Simulation summary

1. splitting of adsorbed H2 into 2 adsorbed hydrogen atoms on the molybdenum (110) surface carrying 2.7 CH2CHCH2 species per square nanometer, lateral cell area: 1.12 nm²: harmonic transition-state theory on optB88-vdW//rev-vdW-DF2 (remark: the same calculation in rev-vdW-DF2 missed its lab check on clean surfaces' barriers) log10 of the forward rate constant in s⁻¹ (200 °C) 13.0, log10 of the forward rate constant in s⁻¹ (300 °C) 13.1, log10 of the forward rate constant in s⁻¹ (400 °C) 13.0, log10 of the backward rate constant in s⁻¹ (300 °C, per site at unit coverages) 4.9, log10 of the reaction probability per collision from the gas (300 °C, if the layer doesn't block it) 0.0
2. reaction (Cp)* → cyclo[CCHCHCHCH]* + H* on Rh(111) precovered with 4.0 CO per nm², lateral cell area: 1.01 nm²: harmonic transition-state theory on RPBE//rev-vdW-DF2 log10 of the forward rate constant in s⁻¹ (200 °C) 1.0, log10 of the forward rate constant in s⁻¹ (300 °C) 3.2, log10 of the forward rate constant in s⁻¹ (400 °C) 4.7, log10 of the backward rate constant in s⁻¹ (300 °C, per site at unit coverages) 9.2
3. conversion of adsorbed CH3C(CH2)OH and adsorbed oxygen into adsorbed CH3C(CH)OH and adsorbed OH on Ru(0001): harmonic transition-state theory on RPBE//rev-vdW-DF2 log10 of the forward rate constant in s⁻¹ (200 °C, per site at unit coverages) -0.1, log10 of the forward rate constant in s⁻¹ (300 °C, per site at unit coverages) 2.2, log10 of the forward rate constant in s⁻¹ (400 °C, per site at unit coverages) 3.9, log10 of the backward rate constant in s⁻¹ (300 °C, per site at unit coverages) 4.3
4. elementary step cyclo[CH(SiI2)CHCHCHCH]* ⟶ cyclo[CH(SiI)CHCHCHCH]* + I* on the Si-terminated (111) facet of TiSi2 in the C54 structure: harmonic transition-state theory on RPBE//rev-vdW-DF2 log10 of the forward rate constant in s⁻¹ (200 °C) 12.2, log10 of the forward rate constant in s⁻¹ (300 °C) 12.2, log10 of the forward rate constant in s⁻¹ (400 °C) 12.2, log10 of the backward rate constant in s⁻¹ (300 °C, per site at unit coverages) 9.3
5. the reaction cyclo[C(CH2CH3)CH2CH2CH2CH2]* → cyclo[C(CH2CH3)CH2CH2CH2CH]* + H* on Ir(211): harmonic transition-state theory on r2SCAN+rVV10//rev-vdW-DF2 (remark: the same calculation in rev-vdW-DF2 missed its lab check on barriers) log10 of the forward rate constant in s⁻¹ (200 °C) 13.0, log10 of the forward rate constant in s⁻¹ (300 °C) 13.1, log10 of the forward rate constant in s⁻¹ (400 °C) 13.1, log10 of the backward rate constant in s⁻¹ (300 °C, per site at unit coverages) 1.9
6. B–N bond scission of BN* to B* + N* over the Al termination of RuAl(100): harmonic transition-state theory on r2SCAN+rVV10//rev-vdW-DF2 (remark: the same calculation in rev-vdW-DF2 missed its lab check on barriers) log10 of the forward rate constant in s⁻¹ (200 °C) -13.1, log10 of the forward rate constant in s⁻¹ (300 °C) -8.6, log10 of the forward rate constant in s⁻¹ (400 °C) -5.5, log10 of the backward rate constant in s⁻¹ (300 °C, per site at unit coverages) 6.5